First-principles data

## Cd2HgSeS2 in Cmc2_1, 300 K
r2SCAN+rVV10 results
frequency below which heat is carried in 100 nm grains (50%): 49 cm-1
frequency below which heat is carried in 100 nm grains (90%): 99 cm-1